Calculated properties

| compound | space group | system | functional | remark | result |
|---|---|---|---|---|---|
| YSO | Cm | - | SCAN+rVV10 | - | reciprocal of the direction-averaged inverse hole effective mass 1.337 m₀ |
| MoW$_{3}$O$_{12}$ | Pmmm | +1.6% equibiaxial strain in (010) | r²SCAN+rVV10 | doubtful | reciprocal of the direction-averaged inverse hole effective mass 1.735 m₀ |
| C₆H₁₈AlCl₃N₂ | #62 | uniaxial strain ε = -1% along [100] | optB88-vdW | doubtful | reciprocal of the direction-averaged inverse hole effective mass 3.121 m₀ |
| Sr2Hf2ZrO8 | C2/m | on the lattice of Ba2Hf2ZrO8 | TASK | - | reciprocal of the direction-averaged inverse hole effective mass 2.836 m₀ |
| Al$_{2}$CaTe$_{4}$ | I422 | - | MS2 | - | reciprocal of the direction-averaged inverse hole effective mass 0.512 m₀ |
| monoclinic C₁₂H₈AgN₅O₃ | #5 | under 3 GPa | r²SCAN+D3(BJ) | doubtful | reciprocal of the direction-averaged inverse hole effective mass 3.952 m₀ |
| C$_{6}$H$_{10}$ClNPbS$_{2}$ | P$\bar{1}$ | - | HSE06+D3 | doubtful | reciprocal of the direction-averaged inverse hole effective mass 2.525 m₀ |
| MgCN2 | R-3m | -0.5% biaxial strain in the (11-20) plane | r2SCAN | - | reciprocal of the direction-averaged inverse hole effective mass 1.161 m₀; E$_{strained}$ − E$_{unstrained}$ 0.516 meV atom⁻¹; mean in-plane stress σ$_{∥}$ (positive = tensile) -1.531 GPa |